Computed values

tetragonal SrCo2P2 [I4/mmm, tetragonal], +1.6% uniaxial strain along [001], other dimensions held by DFT (LDA) → magnetic moment 0.00 μB/atom
tetragonal Sn3CuO4 [P4mm, tetragonal] by r2SCAN+rVV10 → magnetic moment 0.12 μB/atom
Cr2WMoN4 [Pmm2], -1.5% biaxial strain in the (001) plane by DFT-PBEsol → magnetic moment 0.16 μB/atom
tetragonal Mn4NiSb2 [I4/mcm, tetragonal] by DFT-PBE → magnetic moment 1.97 μB/atom
cubic perovskite TlNiF3 by DFT-PBE → magnetic moment 0.00 μB/atom [lab value: TlNiF3 (6H, P63/mmc): saturation moment per atom 0.084 μB (77 K)]
Cu3Au-type Ni3Pt by LDA (VWN) → magnetic moment 0.52 μB/atom [lab value: saturation moment per atom 0.415 μB (Cu3Au type, 0 K, ordered state)]
Sr2HfFeO6 [Fm-3m], +1.6% biaxial strain in the (001) plane, other dimensions held by DFT-r2SCAN (remark: doubtful) → magnetic moment 0.40 μB/atom
CrMnNi2As2 [P-62m], +1.5% biaxial strain in the (0001) plane by DFT-PBEsol → magnetic moment 0.98 μB/atom
tetragonal vanadyl molybdate [P4/n, tetragonal], -2.4% biaxial strain in the (001) plane by DFT-HSE06 → magnetic moment 0.14 μB/atom
KBa3Ru2O9 [P63/mmc] by DFT-PBE → magnetic moment 0.33 μB/atom
rhombohedral K2Ni3ZrF12 [R-3m, rhombohedral] by DFT-r2SCAN → magnetic moment 0.11 μB/atom
FeAu2SiS4, two-dimensional structure by DFT-r2SCAN → magnetic moment 0.50 μB/atom
rhombohedral K2ReCl3Br3 [R3m, rhombohedral] by DFT-PBE → magnetic moment 0.33 μB/atom
cubic Mn6AlGaC2 [Fm-3m, cubic], spins ferromagnetic by DFT-PBE → magnetic moment 0.78 μB/atom
tetragonal manganese monoxide [I-4m2, tetragonal] by HSEsol → magnetic moment 0.00 μB/atom
cubic CoFe [Pm-3m, cubic], -1% uniaxial strain along [111] by rSCAN → magnetic moment 2.40 μB/atom [lab value: unstrained CoFe (ordered CsCl type, Pm-3m): saturation moment per atom 2.5 μB (298 K, atomically ordered, approximate value)]